Computed values

monolayer PtTe2 on Zr(0001) by r2SCAN+rVV10 (remark: the sheet didn't stay whole) -> unrelaxed work of separation 2.23 J/m², spacing 2.41 Å, work function of the contact 4.29 eV, change of vacuum level on adding the sheet 0.368 eV
MoTe₂/Mo₀.₂₅W₀.₇₅Te₂ heterobilayer by r2SCAN+rVV10 with HSE06 band edges -> electron barrier from the lower sheet into the upper -0.125 eV
ferroelectric orthorhombic ZrO₂(100) covered by cubic TaN(100) by r2SCAN+rVV10 -> shortest distance across 2.06 Å, interface dipole -1.21 eV
Xe(100) covered by hexagonal CdSe(101̄0), lattice match 3 by r2SCAN+rVV10 -> work of separation 0.148 J/m², shortest distance across 3.99 Å, interface dipole 0.181 eV